DFT results

| Formula | Space group | Case | Theory | Remark | Result |
|---|---|---|---|---|---|
| hafnium disilicide | Cmcm | V_Hf | r2SCAN + transition-state theory with r2SCAN vibrations | this method missed its lab check on diffusion in compounds; a lower path may exist | log10 of the defect diffusion coefficient along the c axis in cm²/s at 300 °C -47.7 |
| Cu₂Al₃ | P3̄m1 | V_Cu | PBEsol + transition-state theory with r2SCAN vibrations | the same calculation in r2SCAN missed its lab check on diffusion in compounds; a lower path may exist | log10 of the defect diffusivity in the basal plane in cm²/s at 300 °C -14.2 |
| ruthenium adatom on a (110)-oriented, Ru/Si-terminated surface of CsCl-structure RuSi | - | unreconstructed surface | r2SCAN + transition-state theory with r2SCAN vibrations | this method missed its lab check on pure metals' adatoms; its lowest form is Ru on Si's site plus Si adatom; uses lower magnetic states in which it wasn't relaxed | log10 of the defect diffusivity perpendicular to [001] in cm²/s at 300 °C -14.2; log10(δD_s / cm³ s⁻¹) at 100 °C across [001], stoichiometric crystal -68.9; log10(δD_s / cm³ s⁻¹) at 300 °C across [001], stoichiometric crystal -48.0; log10(δD_s / cm³ s⁻¹) at 400 °C across [001], stoichiometric crystal -42.2 |
| adatom of copper on the C2/m-phase CuAl(201̄) surface terminated by both Al and Cu atoms | - | lowest-energy p(1×1) displacement pattern found for the top atoms, Miller indices for β = 125° | r2SCAN + transition-state theory with r2SCAN vibrations | this method missed its lab check on pure metals' adatoms; this form of the face wouldn't be stable in equilibrium | log10 of the defect diffusivity perpendicular to [01̄0] in cm²/s at 300 °C -12.5; log10(δD_s / cm³ s⁻¹) at 100 °C across [01̄0], stoichiometric crystal -36.0; log10(δD_s / cm³ s⁻¹) at 300 °C across [01̄0], stoichiometric crystal -26.3; log10(δD_s / cm³ s⁻¹) at 400 °C across [01̄0], stoichiometric crystal -23.6 |
| single Ca vacancy at the mixed Ca/Si-terminated CaSi(001) surface (CrB type) | - | unreconstructed surface | RPBE + transition-state theory with r2SCAN vibrations | the same calculation in r2SCAN missed its lab check on pure metals' adatoms; its lowest form is Si vacancy plus Si on Ca's site; this ideal face wouldn't be stable in equilibrium | log10 of the single-defect diffusivity in the [100] direction in cm² s⁻¹ at 300 °C -14.5 |
| titanium disilicide | Fddd | Tiᵢ, a < b < c | PBEsol + transition-state theory with r2SCAN vibrations | the same calculation in r2SCAN missed its lab check on diffusion in compounds | log10 Dd ∥ b (defect diffusivity in cm²/s, T = 300 °C) -10.1 |
| Al adatom on Al-terminated L12 Al3Lu(110) | - | most stable bulk-truncated termination | r2SCAN + transition-state theory with r2SCAN vibrations | this method missed its lab check on pure metals' adatoms; this ideal face wouldn't be stable in equilibrium | log10 of the defect diffusivity perpendicular to [001] in cm²/s at 300 °C -8.9 |
| Si surface vacancy on MnP-structured RhSi(101) with mixed Rh–Si termination | - | surface atoms displaced to the lowest-energy structure found in the as-cut cell | RPBE + transition-state theory with r2SCAN vibrations | the same calculation in r2SCAN missed its lab check on pure metals' adatoms; a lower path may exist | log10 of the defect diffusivity perpendicular to [010] in cm²/s at 300 °C -21.2; log10(δD_s / cm³ s⁻¹) at 100 °C across [010], stoichiometric crystal -51.1; log10(δD_s / cm³ s⁻¹) at 300 °C across [010], stoichiometric crystal -36.0; log10(δD_s / cm³ s⁻¹) at 400 °C across [010], stoichiometric crystal -31.8 |